{"formula": "film of a-Hf0.9La0.1O1.95 on 4H-SiC", "xc": "dielectric-dependent PBE0", "remark": "a learned potential made the glass", "calculated band gap of the dielectric [eV]": 6.077}
{"formula": "4H-SiC(0001)–MoP interface", "xc": "r²SCAN", "interfacial energy γ [J/m2]": 1.34}
{"formula": "AlGa3N4(010) (Cm) [wurtzite (11-20)] covered by MgGeN2(010) (Pna21)", "xc": "r2SCAN+rVV10", "work of separation W_sep [J/m2]": 4.23, "shortest interatomic distance across the interface [Å]": 1.89, "interface dipole potential step ΔV [eV]": -0.65}
{"formula": "a-HfO2–crystalline MoAlN2 interface, with 4.5 O/nm² at the interface", "xc": "r²SCAN", "remark": "a learned potential made the glass; this method failed its lab check", "effective metal work function [eV]": 4.841}
{"formula": "Cr(110) on MgWO4(010) (wolframite structure)", "xc": "r2SCAN+rVV10", "remark": "this method failed a lab check: a work of adhesion's change between two substrates", "work of separation W_sep [J/m2]": 1.35, "interfacial work of adhesion (bounded above by 2γ of the metal) [J/m2]": 1.35, "equilibrium wetting angle θ_eq [°]": 125}
{"formula": "O-terminated diamond(110)–IrSn2 interface", "xc": "r2SCAN with HSE06 band edges", "remark": "this method failed its lab check", "n-SBH [eV]": 3.66, "p-SBH [eV]": 1.64}
{"formula": "crystalline HfTaN2 on amorphous HfSiO4 with 2 O/nm² between them", "xc": "r²SCAN", "remark": "a learned potential made the glass; this method failed its lab check", "effective metal work function [eV]": 5.346}
{"formula": "MoO2(010) (P21/c) contact on Ga2O3(100) (C2/m)", "xc": "r2SCAN+rVV10 with HSE06 band edges", "remark": "this method failed a lab check: a barrier's change between two metals on one substrate", "n-SBH [eV]": 2.48, "p-SBH [eV]": 1.69}
{"formula": "I4/mmm In(001) on P4/mmm BaNb4O6(001)", "xc": "r2SCAN+rVV10", "work of separation W_sep [J/m2]": 0.83, "shortest interatomic distance across the interface [Å]": 2.74, "CPD [eV]": 0.93}
{"formula": "ZrO2(110) (Pca21) covered by GeTe(110) (Fm-3m)", "xc": "r2SCAN+rVV10", "work of separation W_sep [J/m2]": 0.78, "shortest interatomic distance across the interface [Å]": 1.88, "interface dipole potential step ΔV [eV]": 1.18}
{"formula": "Ge in place of Si at the interface of TiSi(010) on Si(110)", "case": "0.8×10¹⁴ per cm²", "xc": "r²SCAN", "remark": "an idealized interface; this method failed its lab check", "change in n-type Schottky barrier height (doped − undoped) [eV]": 0.00}
{"formula": "InNbO4(110) (P2/c) covered by LaMg(100) (Pm-3m)", "xc": "r2SCAN+rVV10", "remark": "this method failed a lab check: work of separation", "work of separation W_sep [J/m2]": 3.04}
{"formula": "P-1 HfZrO4(001) [baddeleyite (001)] on I-43d Bi4Ge3O12(100)", "xc": "r2SCAN+rVV10", "work of separation W_sep [J/m2]": 1.42, "shortest interatomic distance across the interface [Å]": 1.75, "interface dipole potential step ΔV [eV]": -0.31}
{"formula": "Cs2HgO2(101) (I4/mmm) on SnS(100) (Pnma)", "xc": "r2SCAN+rVV10 with HSE06 band edges", "VBO (Cs2HgO2 − SnS) [eV]": -1.57, "CBO (Cs2HgO2 − SnS) [eV]": 0.61}
{"formula": "SrMg2As2(0001) (P-3m1) on MoS2(0001) (R3m)", "xc": "r2SCAN+rVV10 with HSE06 band edges", "VBO (SrMg2As2 − MoS2) [eV]": 1.03, "CBO (SrMg2As2 − MoS2) [eV]": 1.47}
{"formula": "ZnTe(100) (F-43m) on ZnSnSb2(100) (I-42d), fit 3", "xc": "r2SCAN+rVV10", "remark": "not checked against measurements", "VBO (ZnTe − ZnSnSb2) [eV]": -0.43, "CBO (ZnTe − ZnSnSb2) [eV]": 1.09}